Simulation summary

r²SCAN+D3(BJ)-ATM predicts that Li4TeS3 (P1) (remark: doubtful: it includes the strain energy of another functional's geometry) has an E_mix (ref. LiS and LiTe, both P-1) of 29.81 meV atom⁻¹.